First-principles data

PET-OMat-S (machine-learned potential) run on L12 MnPt3 (Pm-3m) finished: lowest zone-center optical phonon frequency (negative if imaginary) = 112.4 cm⁻¹
r2SCAN+D3(BJ)-ATM run on CdI2-type hafnium disulfide, +1% strain applied along the [1-100] axis finished: V/N = 22.7 A^3/atom